Crystal  Case  Theory  Remark  Result
wurtzite BeO  Ce_{Be} defect  r²SCAN with HSE06 band edges  not checked against measurements  maximum stable charge state 2 e; lowest value of q among the stable charge states -3 e
perovskite-phase BaTiO3 with 1 zinc substituted for titanium and 1 oxygen vacancy for every 8 formula units  minimum-energy configuration among those sampled, fully optimized, Cm symmetry, a ≤ b ≤ c in pseudocubic notation  GGA-PBEsol  not checked against measurements; includes local shifts around the defects  average Ti polar off-centering along a 0.056 Å; average polar displacement of Ti along b 0.056 Å; mean Ti polar displacement ⟨u_c⟩ 0.068 Å
ZnO(0001) (wurtzite, hydroxylated, 5.6 bridging OH/nm²)  surface O atom (bonded to Mo of the adsorbate; 0.6 Å above the adsorbate-free surface's top heavy atom) beside intact adsorbed MoF6, adsorbate coverage of 0.92 per nm²  r²SCAN ΔSCF on r²SCAN+rVV10 geometries  its lab check passed, but had no case like this; the slab has an unscreened polarization field; partly dissociated, with a bond stretched by over 18%; the slab's own field lowers the top's lines by roughly 0.2 eV against the substrate's; a bond of the surface opens  O 1s XPS shift due to initial-state effects, measured from the substrate's own peak 1.04 eV
4H-SiC  Ru_{i} defect, M_tot = 0 μ_B at q = +2, M_tot = 1 μ_B at q = +1  HISS  this method missed its lab check  (2+/1+) CTL above the VBM 2.40 eV; (2+/1+) CTL below the CBM 1.28 eV
reaction Sc(CH3NCH2)(N(CH3)2)2* → Sc(N(CH3)2)2* + CH3NCH2* on Sc/Si-terminated ScSi(010) (axes c < a < b)  -  optB88-vdW//rev-vdW-DF2  the same calculation in rev-vdW-DF2 missed its lab check; further bonds break past the saddle  E_TS − E_IS, with the adsorbed reactant as initial state 1.86 eV
metal-insulator-metal stack (amorphous Al2O3, TaN(001) electrodes)  Ta atom (bonded to 5 N at 2.18 to 2.30 Å, 1 O at 2.41 Å and 1 Ta at 2.81 Å; in the electrode's outer plane) in a stack  r²SCAN ΔSCF  atoms' shifts narrowly missed their lab check; one small model of the interface; the stack has a lower, rebuilt form  Ta 4f binding-energy shift from gaseous TaF5 (Fermi-level reference for the solid, vacuum-level reference for the gas) -11.82 eV; E_B(Ta 4f) − mean E_B(Ta 4f, electrode interior) -0.05 eV
Q³ α-cristobalite SiO2(101) surface (4.9 SiOH nm⁻²)  band of the Si-O stretch of OH bonded to Si (mixed with the motion of the slab's own bonds; bend of OH bonded to Si; 6 modes per cell) at the reacting site after the step O-SiMe3* + WF6 → O-WF5* + SiMe3F (earlier: SiMe3(NMe2) binds at O-H and loses NMe2 as HNMe2), A_cell = 1.6 nm²  GGA-PBEsol  the product may have lower forms  average length of the bonds undergoing the stretching vibration 1.630 Å
polar orthorhombic (Pca21) HfO2 with Mg on 3.12% of the cation sites and Mo on 3.12% of the cation sites  stress-free, one quasi-random Hf30MgMoO64 cell  HSE  not checked against measurements  a 5.248 Å; cell parameter b 5.026 Å; c-axis length 5.058 Å
amorphous mixed oxide of indium, gallium and zinc in the atomic proportions 3:2:1  O atom (bonded to 2 In and 1 Ga; 3.44 Å from the defect) at an O vacancy (charge 0; the missing O was bonded to 1 In, 1 Ga and 1 Zn; nearest metals In at 1.8 Å, Ga at 2.5 Å, Zn at 2.6 Å, Zn at 2.7 Å and In at 3.3 Å)  HSE06 on r²SCAN geometries  such values missed their lab check; a learned potential made the glass; it may ionize in a larger cell  ¹⁷O quadrupolar coupling constant C_Q 5.90 MHz
V_O–Cl pair near the SiO2/GaN heterointerface on the polar faces  0.7 Å inside the a-SiO2 layer, measured from interface 1 with the Ga-face (0001) of GaN  HSE  one site in one model; shallow levels aren't counted; includes a wider rearrangement of the stack  energetically favoured charge state with E_F at the top of the GaN valence band 1 e; thermodynamically stable charge state at E_F = E_CBM in GaN -1 e
a single Ag adatom on Rh(111)  unreacted with the surface  RPBE  the same calculation in r2SCAN+rVV10 missed its lab check  binding energy relative to the free atom (positive = bound) 1.97 eV
β-PbF2(111)  reaction Pb* + 2 F* + CO(g) → Pb vacancy + PbF2(CO)(g) at a top Pb atom (originally bonded to 7 F), 1.35 nm² cell  rev-vdW-DF2//r²SCAN+rVV10  not checked against measurements; the vacancy's form may be peculiar to r2SCAN+rVV10  overall reaction energy per atom removed 3.13 eV